Compound  Functional  Remark  Adatom hop rate per path along the easy diffusion direction at 400 °C [s⁻¹]
Ag adatom on Mo(110)  transition-state theory on RPBE with r2SCAN+rVV10's prefactor  the same calculation in r2SCAN+rVV10 missed its lab check on barriers; only a scale, as the barrier is under 3 kT  6.1e+10